Computed values

## α-Al2O3 (R-3c), N_O-Cu_i, charge +3, spin 3/2, about C1 symmetry, nucleus: O with 4 Al at 1.85 to 1.98 Å, 2.58 Å from the atom with the most spin
r²SCAN on HSE06 geometries results
oxygen-17 quadrupole coupling constant (QCC): 2.56 MHz
∫(ρ↑ − ρ↓) dV over the atom's Voronoi cell: 0.061 electrons

## β-Ga2O3 (C2/m), Fe on Ga's site next to Sn on Ga's site, charge +1, spin 5/2, on the Ga site with 6 O at a mean 2.00 Å and the Ga site with 6 O at a mean 2.00 Å, about C1 symmetry, nucleus: O with 2 Ga at 1.84 to 1.95 Å and 1 Fe at 1.93 Å, 1.93 Å from the atom with the most spin
r²SCAN on HSE06 geometries results
oxygen-17 quadrupole coupling constant (QCC): 3.94 MHz
∫(ρ↑ − ρ↓) dV over the atom's Voronoi cell: 0.176 electrons

## periclase (MgO), B_Mg-N_O, charge +1, spin 1/2, about Cs symmetry, nucleus: O with 1 B at 1.41 Å and 4 Mg at 2.16 to 2.25 Å, 2.44 Å from the atom with the most spin, mean of 2 alike
r²SCAN on HSE06 geometries results
remark: this charge is never the stable one
oxygen-17 quadrupole coupling constant (QCC): -4.02 MHz
∫(ρ↑ − ρ↓) dV over the atom's Voronoi cell: 0.035 electrons

## HfO2 (Pca21), C_O-Si_Hf, charge +1, spin 1/2, on the O site with 4 Hf at a mean 2.18 Å, about C1 symmetry, nucleus: O with 1 C at 1.43 Å and 3 Hf at 2.13 to 2.36 Å, 1.43 Å from the atom with the most spin
r²SCAN on HSE06 geometries results
remark: the electron may be partly the host's own
oxygen-17 quadrupole coupling constant (QCC): -7.43 MHz
∫(ρ↑ − ρ↓) dV over the atom's Voronoi cell: 0.088 electrons

## HfZrO4 (Pc), Mg_Hf-W_Hf, polar orthorhombic phase, Hf and Zr in alternate (001) planes, charge -1, spin 1/2, about C1 symmetry, nucleus: O with 2 Zr at 2.13 to 2.22 Å, 1 W at 2.15 Å and 1 Mg at 2.16 Å, 2.15 Å from the atom with the most spin
hybrid DFT (HSE06) results
remark: the sign means little, as η is near 1
oxygen-17 quadrupole coupling constant (QCC): -1.69 MHz
quadrupole asymmetry parameter: 0.94

## anatase (TiO2), Co_Ti center, charge 0, spin 1/2, about C2v symmetry, nucleus: O with 3 Ti at 1.93 to 1.98 Å, 3.83 Å from the atom with the most spin, mean of 4 alike
r²SCAN on HSE06 geometries results
remark: a lower, rearranged state exists
oxygen-17 quadrupole coupling constant (QCC): -1.02 MHz
∫(ρ↑ − ρ↓) dV over the atom's Voronoi cell: 0.008 electrons

## monoclinic ZrO2, W_Zr center, charge 0, spin 1, about C1 symmetry, nucleus: O with 1 W at 2.15 Å and 3 Zr at 2.16 to 2.27 Å, 2.15 Å from the atom with the most spin
r²SCAN on HSE06 geometries results
oxygen-17 quadrupole coupling constant (QCC): -1.90 MHz
∫(ρ↑ − ρ↓) dV over the atom's Voronoi cell: 0.062 electrons

## hafnon (HfSiO4), Si_Hf-Vac_O, charge +1, spin 1/2, about Cs symmetry, nucleus: O with 2 Si at 1.65 to 1.98 Å and 1 Hf at 2.25 Å, 3.98 Å from the atom with the most spin
r²SCAN on HSE06 geometries results
remark: this charge is never the stable one
oxygen-17 quadrupole coupling constant (QCC): 5.01 MHz
∫(ρ↑ − ρ↓) dV over the atom's Voronoi cell: 0.022 electrons